## AgGe2As3 [Cc]
r²SCAN results
formation energy: 0.02 eV/atom

## Sc4V2O9 [P-3c1]
r2SCAN+U results
formation energy: -3.42 eV/atom

## Ba4CoTaO8 [Cmmm]
r2SCAN+U results
formation energy: -2.89 eV/atom

## KLi2As [Pmmn]
r²SCAN results
formation energy: -0.72 eV/atom

## Ti4O3F9 [C2]
r2SCAN+U results
formation energy: -3.55 eV/atom

## InGaAl2O6 [C2/c]
r²SCAN results
formation energy: -2.54 eV/atom

## FePtSbO6 [P-31c]
r2SCAN+U results
formation energy: -1.31 eV/atom

## Ba3Hf2ZrO9 [P-3m1]
r²SCAN results
formation energy: -3.63 eV/atom